[HSE06 hybrid DFT] MoWV₄ (No. 216): mean density of states in a window of roughly ±0.2 eV centred on E_F = 0.392 states/eV per atom, Hill shear modulus = 93.80 GPa, Hill-averaged Young's modulus = 250.3 GPa, elastic constant C11 = 381.9 GPa, elastic constant C12 = 186.6 GPa, elastic constant C44 = 91.32 GPa
[DFT (PBEsol)] Nb₂NiSi₂ (No. 127): mean density of states in a window of roughly ±0.2 eV centred on E_F = 0.581 states/eV per atom, Hill shear modulus = 100.6 GPa, Hill-averaged Young's modulus = 259.2 GPa, elastic constant C11 = 308.5 GPa, elastic constant C12 = 120.1 GPa, elastic constant C13 = 179.4 GPa